First-principles data

ordered AlAs0.5Sb0.5 (Cm), Cm order with 44% unlike pairs by PBE+D3 (remark: doubtful: it includes the strain energy of another functional's geometry) → energy relative to the Cm order with 61% unlike pairs 9.900 meV/atom